At the SCAN level, cubic WRh3 in Pm-3m shows a formation energy from the elements of -0.23 eV/atom.

According to vdW-DF3-opt2, hexagonal Au5Si in P-62m (remark: doubtful: it includes the strain energy of another functional's geometry) has a formation energy from the elements of 0.08 eV/atom.